Calculated properties

Compound	Space group	Method	Formation energy [eV per atom]
W₂MoSi₆	C222	optB88-vdW	-0.11